Computed values

Q: What does hybrid DFT (HSE06) give for arsenic on the zinc site in sphalerite zinc selenide (remark: the host's gap may be too narrow)?
A: The ε(+1/0) − Ev is 1.68 eV, the Ec − ε(+1/0) is 0.74 eV, the ε(0/−1) − Ev is 2.17 eV and the Ec − ε(0/−1) is 0.25 eV.
Measurements on ZnSe (F-43m) find a defect level above the valence band of 110 meV (for As, acceptor).

Q: What does hybrid DFT (HSE06) give for a vacancy of Sn in free-standing monolayer 1T-SnS2 (remark: the same atoms are lower as another defect; such values missed their lab check)?
A: The ε(+2/0) − Ev is 0.68 eV, the Ec − ε(+2/0) is 1.84 eV and the vacuum-aligned ε(+2/0) is -6.76 eV.

Task: estimate the DD-RSH-CAM result for N on O's site in ZrO2 [Pca21] (on the 4a site with 3 Zr + 1 O neighbours at a mean 2.23 Å) (remark: this method missed its lab check).
Answer: ε(+4/+3) − Ev 1.86 eV and Ec − ε(+4/+3) 4.61 eV

Task: estimate the hybrid DFT (HSE06) result for H on Se's site in free-standing monolayer PdSe2 (pentagonal) (remark: such values missed their lab check).
Answer: ε(+1/0) − Ev 0.81 eV, Ec − ε(+1/0) 1.41 eV, vacuum-aligned ε(+1/0) -5.17 eV, ε(0/−1) − Ev 1.31 eV, Ec − ε(0/−1) 0.90 eV and vacuum-aligned ε(0/-1) -4.67 eV